First-principles data

- amorphous In-Ga oxide (In:Ga = 1:5), O atom (bonded to 1 In and 2 Ga at 1.88 to 2.08 Å), defect-free, quenched sample 4: r2SCAN (remark: such values missed their lab check; a learned potential made the glass) C_Q(¹⁷O) 4.05 MHz, quadrupolar asymmetry parameter ηQ 0.03